{"compound": "zinc-blende AlAs", "space_group": "F-43m", "method": "hybrid DFT (HSE06)", "As-Al bond length (4 nearest Al atoms) [Å]": 2.46, "force constant k of the As–Al stretch (4 nearest Al atoms) [eV/Å²]": 5.9}
{"compound": "α-Al2O3", "space_group": "R-3c", "system": "As on O's site, charge -1", "method": "hybrid DFT (HSE06)", "As-Al bond length (2 nearest Al atoms) [Å]": 2.12, "force constant k of the As–Al stretch (2 nearest Al atoms) [eV/Å²]": 21.0, "d(As–Al) for the 3rd–4th nearest Al atoms [Å]": 2.20, "As–Al bond-stretching force constant k (3rd–4th closest Al atoms) [eV/Å²]": 15.0}